DFT results

[HSE06] cubic K2TeCl6: calculated lowest direct bandgap = 3.42 eV
[HSE06] CuIn3Se5 in P1: calculated lowest direct bandgap = 1.18 eV, calculated band gap with SOC = 1.12 eV [expt.: CuIn3Se5 (ordered vacancy compound): band gap = 1.21 eV]